BaCa5 (space group C2/m) was studied in DFT-PBE, where its formation energy equals 0.02 eV/atom.
Within optB88-vdW, GaIn3O6 (space group R3) is found to have a formation energy of -1.90 eV/atom.
α-MoB$_{2}$ was studied in DFT-PBEsol, where its formation energy equals -0.34 eV/atom. In the lab, it shows a formation enthalpy of -96.2 kJ/mol (hexagonal, 298 K).
Within DFT-r2SCAN, wurtzite SiC is found to have a formation energy of -0.36 eV/atom. In the lab, SiC (phase not stated) shows a formation enthalpy of -65.3 kJ/mol (298 K).
Mg3Zn2CdS3Se3 (space group P31m) was studied in PBEsol+D3(BJ) (remark: doubtful: it includes the strain energy of another functional's geometry), where its formation energy equals -1.02 eV/atom.
Within DFT-PBEsol, CuSnO$_{2}$ (space group P4mm) (remark: doubtful: it includes the strain energy of another functional's geometry) is found to have a formation energy of -0.85 eV/atom.
HfTiCu$_{2}$Ge$_{2}$ (space group I4mm) was studied in DFT-PBE (remark: doubtful: it includes the strain energy of another functional's geometry), where its formation energy equals -0.45 eV/atom.
ScInSi$_{2}$O$_{7}$ (space group C2) was studied in DFT-PBEsol, where its formation energy equals -2.78 eV/atom.
Co$_{3}$NiAg$_{4}$Cu$_{8}$ (space group P3m1) was studied in DFT-PBEsol, where its formation energy equals 0.22 eV/atom.
Within PET-MAD-S 1.6 (machine-learned potential), Al$_{5}$InP$_{2}$As$_{3}$Sb (space group P1) is found to have a formation energy of -0.52 eV/atom.
A 2D slab of TiSn$_{2}$S$_{3}$Se$_{3}$ was studied in rev-vdW-DF2, where its formation energy equals -0.55 eV/atom.
In4TeSe2S (space group Cm) was studied in PET-OMAD-S+D3(BJ) (machine-learned potential), where its formation energy equals -0.40 eV/atom.
Within MACE-MPA-0 (machine-learned potential), ordered Ta$_{1.5}$Nb$_{0.5}$O$_{5}$ (space group P1) is found to have a formation energy of -2.95 eV/atom.
Zn$_{6}$SSe$_{5}$ (space group Cm) was studied in DFT-PBE, where its formation energy equals -0.72 eV/atom.
AuCl (space group I41/amd) was studied in PET-MAD-S 1.6+D3(BJ) (machine-learned potential), where its formation energy equals -0.30 eV/atom. When it is measured, the formation enthalpy is -36.4 kJ/mol (298 K).
Within DFT-r2SCAN, ordered W$_{0.5}$Mo$_{0.5}$C (space group P-6m2) is found to have a formation energy of -0.21 eV/atom.
β-GaS was studied in DFT-r2SCAN (remark: doubtful: it includes the strain energy of another functional's geometry), where its formation energy equals -0.78 eV/atom. Experiment gives it a formation enthalpy of -46.4 kcal/mol (298 K, combustion calorimetry).
Within r2SCAN+rVV10, HfZrTi3N5 (space group Imm2) (remark: doubtful: it includes the strain energy of another functional's geometry) is found to have a formation energy of -2.01 eV/atom.
GePtS$_{2}$Se$_{2}$ (space group P2/m) was studied in rVV10, where its formation energy equals -0.36 eV/atom.
In$_{3}$PAsSb (space group Cm) was studied in DFT-PBE (remark: doubtful: it includes the strain energy of another functional's geometry), where its formation energy equals -0.18 eV/atom.
In$_{6}$Ga$_{2}$Te$_{7}$S (space group Amm2) was studied in rVV10 (remark: doubtful: it includes the strain energy of another functional's geometry), where its formation energy equals -0.31 eV/atom.
YSc$_{2}$N$_{3}$ (space group C2/m) was studied in DFT-PBE, where its formation energy equals -1.79 eV/atom.
Within PET-OMat-S (machine-learned potential), Hf$_{2}$ZrTiN$_{4}$ (space group P2/m) is found to have a formation energy of -1.79 eV/atom.
Within MACE-MPA-0 (machine-learned potential), Mg$_{2}$CdZn$_{3}$O$_{6}$ (space group Pm) is found to have a formation energy of -1.82 eV/atom.
BaSr$_{2}$Ti$_{3}$O$_{9}$ (space group P-3m1) was studied in DFT-PBE, where its formation energy equals -3.12 eV/atom.
Within DFT-PBEsol, Sn$_{2}$Ge$_{3}$Se$_{2}$TeS$_{2}$ (space group Cm) is found to have a formation energy of -0.27 eV/atom.
In$_{2}$GaAs$_{2}$Sb (space group Cm) was studied in DFT-r2SCAN, where its formation energy equals -0.32 eV/atom.
Within DFT-r2SCAN, ZrVCoSi$_{2}$ (space group I-4m2) (remark: doubtful: it includes the strain energy of another functional's geometry) is found to have a formation energy of -0.59 eV/atom.
A 2D slab of ordered W$_{0.5}$Mo$_{0.5}$Se$_{2}$ (space group Pmmn) (layer number N = 1) was studied in optB88-vdW, where its formation energy equals -0.52 eV/atom.
Within rVV10, PtMo3Se8 (space group Pmm2) is found to have a formation energy of -0.37 eV/atom.
Within rSCAN, HfWN2 (space group P-6) (remark: doubtful: it includes the strain energy of another functional's geometry) is found to have a formation energy of -1.22 eV/atom.
Within MACE-MPA-0 (machine-learned potential), Ta$_{5}$NbAs$_{2}$P$_{4}$ (space group Cm) is found to have a formation energy of -0.76 eV/atom.